compound & symmetry & system & method & remark & result \\
\hline
orthorhombic nickel monosilicide & #62 & suspended (001)-oriented film, 1.11 nm in thickness,, atomic layers: 16, termination: Si on Ni (both surfaces), as-cut outer layer spacing: 0.59 Å, adsorbate: Cl (ordered, top surface), coverage: 5.9 atoms/nm² & DFT (r2SCAN) & this method missed its lab check on elements' work functions & mean work function φ (upper and lower surfaces) 4.82 eV \\
initially bare Rh(111), after adsorbing 12.1 S per nm² & - & 0.75 nm² cell & r2SCAN+rVV10 & a rebuilt layer, which a real surface needn't reach; r2SCAN+rVV10's magnetism here may be an artefact; this method missed its lab check on level shifts & work function 5.02 eV; Δφ vs. the unmodified surface -0.22 eV \\